Simulation summary

- Pd2CuSn (P4/mmm, #123): TM density of states within about 0.2 eV of the Fermi level 0.389 states/eV per atom, mean Fermi velocity 6.816 10⁵ m/s
- Ba3ZnAs2O (P4/mmm, #123): HSE06 electron effective mass 0.47 m_e
- Rb3TaSe3Te (Cmc21): PET-OMat-S (machine-learned potential) volume 40 Å³/atom
- YCuPb (P6_3/mmc, #194): PBEsol+SOC calculated band gap 0.0 eV
- KFeO3 (Pm-3m, #221), 120° spiral magnetic order: r²SCAN density of states within about 0.4 eV of the Fermi level 0.602 states/eV per atom, largest spin moment on one atom 2.597 μB, energy relative to the parallel start 386.2 meV per Fe atom
- GaB3NPAs2 (Cm, #8): PET-OMAD-S+D3(BJ) (machine-learned potential) bulk modulus 159 GPa
- CrSi2 (Fddd, #70): mBJ (remark: doubtful) calculated band gap 0.2 eV [experimental value: CrSi2 (phase not stated): band gap 0.3 eV (single crystal, thermal gap from resistivity slope, high-temperature resistivity)]
- Nb3W2 (I4/mmm, #139): rMS-RPBEl density of states within about 0.2 eV of the Fermi level 0.807 states/eV per atom
- Hf2Pt6C (Fm-3m, #225): LDA (remark: doubtful: it includes the strain energy of another functional's geometry) formation energy -0.4 eV/atom
- Hf3FeRh2 (P4/mmm, #123): PBEsol density of states within about 0.2 eV of the Fermi level 0.750 states/eV per atom, spin polarisation near the Fermi level 14.62 %, largest spin moment on one atom 0.576 μB
- ordered BaZn0.5Mg0.5 (Imm2, #44), constrained to the Ba2ZnAl lattice: r²SCAN+SOC mean Fermi velocity 3.575 10⁵ m/s
- TlInO2 (Ima2, #46): r²SCAN formation energy -1.3 eV/atom
- Au7Cu (Fmmm, #69): PBEsol volume 16 Å³/atom
- Mg3Zn4Te7 (Cm): PBEsol formation energy -0.6 eV/atom
- In7NP6 (I-4m2): PET-MAD-S 1.6+D3(BJ) (machine-learned potential) shear modulus (Hill average) 33.45 GPa, Young's modulus (Hill average) 87.29 GPa, elastic constant C11 128.4 GPa, elastic constant C12 35.00 GPa, elastic constant C13 60.73 GPa, elastic constant C33 101.4 GPa
- KGaSiS4 (I-4, #82): PBEsol elastic constant C13 15.50 GPa, elastic constant C33 31.31 GPa, elastic constant C44 11.15 GPa, Poisson's ratio (Hill average) 0.263, longitudinal speed of sound in a polycrystal 4.113 km/s, transverse speed of sound in a polycrystal 2.334 km/s
- Ruddlesden–Popper Ba3Hf2S7 (I4/mmm, #139): HSE06 calculated band gap 1.5 eV
- HfTi3Bi2P2 (P3m1): LDA bulk modulus 124 GPa
- La2Ti2HfZrPt4 (C222, #21): rev-vdW-DF2 density of states within about 0.2 eV of the Fermi level 0.801 states/eV per atom
- NbNi2Zn3 (P4/mmm): AM05 calculated band gap 0.0 eV
- Y2MnZrS6 (R3, #146), 120° spiral magnetic order: PBEsol mean distance to the nearest neighbour 2.530 Å
- Ca4As2ClI (R-3m, #166), 20% unlike-species pairs, R-3m ordering: MACE-MPA-0 (machine-learned potential) volume 30 Å³/atom
- ZrMoSi (Pnma, #62): HSE06 (remark: doubtful: it includes the strain energy of another functional's geometry) formation energy -0.8 eV/atom
- InGa4PAs4 (R3m), at 2 GPa: HSE06 lattice constant a 4.003 Å, lattice constant c 49.27 Å, density 5.277 g/cm³, mean distance to the nearest neighbour 2.426 Å, shortest distance from Ga to its first shell of neighbours 2.351 Å, longest distance from Ga to its first shell of neighbours 2.448 Å
- LuScGa2O6 (P-3, #147): HSE06 calculated smallest direct gap 4.534 eV
- BaGd2Te3 (C2/m, #12): PBEsol magnetic moment 0.0 μB/atom
- D022 NbPd3 (I4/mmm), +2.4% biaxial strain in the (001) plane, other dimensions held: r²SCAN calculated band gap 0.0 eV
- Fe2S3 (C2/m, #12): BLYP density of states within about 0.2 eV of the Fermi level 0.841 states/eV per atom, spin polarisation near the Fermi level -41.58 %
- VNi2Te6 (C2/m, #12): HSE06+D3(BJ) (remark: doubtful: it includes the strain energy of another functional's geometry) formation energy -0.3 eV/atom
- NiRu2Cu5 (Pmmm, #47): r²SCAN density of states within about 0.2 eV of the Fermi level 0.841 states/eV per atom
- IrMn (P4/mmm, #123), (001)-plane biaxial strain: +0.5%: PBEsol magnetic moment 0.0 μB/atom
- CuSnF6 (I4/m): PBEsol+DMFT largest lasting moment of a d shell in the paramagnet 0.965 μB, largest instantaneous moment of a d shell 0.986 μB